First-principles data

Q: What does PBE0@PBE give for BaCdBiF (P4/nmm, No. 129) (-1% [001] uniaxial strain)?
A: The theoretical E<sub>g</sub>^dir is 1.387 eV.